Computed values

r2SCAN+rVV10 run on Be4P2BrCl in I-42m, (103) surface finished: surface energy = 0.69 J m⁻²
r2SCAN+U+rVV10 run on La3TiO6(110) in Cmc21 finished: surface energy = 0.80 J m⁻²
r2SCAN run on InGaO2 in R-3m, (0001) surface finished: surface energy = 0.54 J m⁻²
r2SCAN run on Sr3SiO5(101) in P4/ncc finished: surface energy = 1.04 J m⁻²
r2SCAN run on MoNiP in P-62m, (10-10) surface, no spin finished: surface energy = 2.21 J m⁻²
r2SCAN run on Sc2ZrN3(105) in Immm finished: surface energy = 1.82 J m⁻²
r2SCAN run on SrCa2SnTe4(111) in Pmm2 finished: surface energy = 0.35 J m⁻²
r2SCAN run on NiPt2Be3 in P-3m1, (10-13) surface finished: surface energy = 2.09 J m⁻²
r2SCAN run on BaNd2Ir2H12Te in C2/m, (110) surface finished: surface energy = 0.35 J m⁻²
r2SCAN run on AgSbSiO5(110) in Pnna (remark: perhaps lowered by a distortion) finished: surface energy = 1.10 J m⁻²
r2SCAN+rVV10 run on Sr4As2O(110) in I4/mmm finished: surface energy = 0.75 J m⁻²
r2SCAN run on Zr6SiBr8Cl4(011) in P-1 finished: surface energy = 0.12 J m⁻²